Calculated properties

PBEsol gives KAgSiF6 in P312 an average ε_∞ of 2.016, a n_∞ (orientational average) of 1.420 and a birefringence (n_e − n_o) of -0.059.